Computed values

- Hf2N (space group P-3m1): r²SCAN N quadrupolar coupling constant C_Q (absolute value) 0.181 MHz, highest pure quadrupole resonance frequency of nitrogen 0.136 MHz
- TiTaAlC (space group P-3m1, no. 164): r²SCAN Ta quadrupolar coupling constant C_Q (absolute value) 694 MHz, highest pure quadrupole resonance frequency of tantalum 149 MHz, electric field gradient V_zz at Al -4.25 ×10²¹ V/m², (V_xx − V_yy)/V_zz at the Al site 0.00, Al quadrupolar coupling constant C_Q (absolute value) 15.1 MHz, highest pure quadrupole resonance frequency of aluminum 4.52 MHz
- Mg2(O2)F5 (space group Cmmm): r²SCAN O quadrupolar coupling constant C_Q (absolute value) 9.63 MHz, highest pure quadrupole resonance frequency of oxygen 2.87 MHz
- ScTa2Fe9 (space group R-3m): r²SCAN Ta quadrupolar coupling constant C_Q (absolute value) 517 MHz, highest pure quadrupole resonance frequency of tantalum 111 MHz
- Ta₄MoOSe₉ (space group R3m, no. 160): r2SCAN+rVV10 O quadrupolar coupling constant C_Q (absolute value) 3.29 MHz, highest pure quadrupole resonance frequency of oxygen 0.988 MHz
- CaLaNi₂Ge₄ (space group Amm2, no. 38): r²SCAN La quadrupolar coupling constant C_Q (absolute value) 23.3 MHz, highest pure quadrupole resonance frequency of lanthanum 4.52 MHz
- CaPt₂ZnAl (space group I-4m2, no. 119): r²SCAN Zn quadrupolar coupling constant C_Q (absolute value) 3.50 MHz, highest pure quadrupole resonance frequency of zinc 1.05 MHz, electric field gradient V_zz at Al -0.32 ×10²¹ V/m², (V_xx − V_yy)/V_zz at the Al site 0.00, Al quadrupolar coupling constant C_Q (absolute value) 1.14 MHz, highest pure quadrupole resonance frequency of aluminum 0.343 MHz
- Cu2ZnGeTe4 (space group I-42m): r2SCAN+rVV10 Zn quadrupolar coupling constant C_Q (absolute value) 1.82 MHz, highest pure quadrupole resonance frequency of zinc 0.545 MHz, electric field gradient V_zz at Ge 0.36 ×10²¹ V/m², (V_xx − V_yy)/V_zz at the Ge site 0.00, Ge quadrupolar coupling constant C_Q (absolute value) 1.69 MHz, highest pure quadrupole resonance frequency of germanium 0.281 MHz